First-principles data

| Crystal | Symmetry | Case | Functional | Remark | Result |
|---|---|---|---|---|---|
| BaIr | Pnma | - | DFT (r2SCAN) | - | average volume per atom 30.7 Å3/atom |
| Hf5Ga3 | P63/mcm | +1.6% biaxial strain in the (0001) plane | optB86b-vdW | - | density of states within about 0.4 eV of the Fermi energy 0.823 states/eV per atom; strain energy per atom 8.405 meV atom⁻¹; average in-plane normal stress (+ tensile, − compressive) 4.402 GPa |
| RbAuCl<sub>4</sub> | P2<sub>1</sub>/c, #14 | - | optB88-vdW | doubtful | harmonic average of the effective mass of holes over crystal directions 2.691 m_e |
| PtV<sub>2</sub>S<sub>6</sub> | C2/m, #12 | at 3 GPa | HSE06+D3(BJ) | - | density of states within about 0.2 eV of the Fermi energy 0.119 states/eV per atom |
| CoFe<sub>3</sub>PtNi | Pm, #6 | - | DFT (PBEsol) | - | density of states within about 0.2 eV of the Fermi energy 0.836 states/eV per atom; spin polarization near the Fermi level -45.23 %; maximum local spin moment 2.671 μB |
| Cs2ScI5 | P4/mmm | -0.75% uniaxial strain along [001] | MS-PBEl | - | electron band mass 2.98 m_e |
| CdBe<sub>3</sub>S<sub>3</sub>Se | Amm2, #38 | - | LAK | - | ΔE<sub>f</sub> -0.89 eV atom⁻¹ |
| SrZn<sub>2</sub>Au<sub>2</sub>Al<sub>2</sub> | R-3m, #166 | - | hybrid DFT (HSE06) | - | ΔE<sub>f</sub> -0.37 eV atom⁻¹ |
| La<sub>4</sub>NbAs<sub>2</sub>Te | P2/m, #10 | - | hybrid DFT (HSE06) | doubtful: the run may have ended in a false, metastable or unconverged electronic or spin state | bulk modulus B<sub>0</sub> 57 GPa |
| delafossite PdCoO<sub>2</sub> | - | - | MACE-MPA-0 (machine-learned potential) | - | average volume per atom 11.0 Å3/atom |
| Ti6PtAl2 | P-62m | - | MACE-MPA-0 (machine-learned potential) | without LO-TO splitting | highest-frequency Γ mode without LO–TO splitting 303 cm-1 |
| GeSi<sub>4</sub>C | Imm2, #44 | - | PET-OMat-S (machine-learned potential) | - | ΔE<sub>f</sub> 0.17 eV atom⁻¹ |